Calculations on the band of the umbrella of CH3 bonded to C (one mode per cell) at the reacting site after the step O-H* + Si(nPr)Cl3 → O-Si(nPr)Cl2* + HCl on α-cristobalite SiO2(101) with a single-silanol density of 4.9 nm⁻² (computational cell 1.6 nm² in area) with rev-vdW-DF2 (remark: not checked against measurements; the product may have lower forms) yield an infrared intensity (per cell, field normal to the surface) of 1.4 km/mol.

Calculations on the band of the umbrella of GeH3 bonded to Ge (2 modes per cell) at the reacting site after the step Ge2H6(g) → GeH3* + GeH3* (at the two atoms of one dimer (bare Ge and bare Ge)) on otherwise H-terminated Si(001)-2×1 (computational cell 2.4 nm² in area) with PBEsol (remark: not checked against measurements; the product may have lower forms; rough, from few k-points) yield an infrared intensity (per cell, summed over both in-plane directions) of 300 km/mol.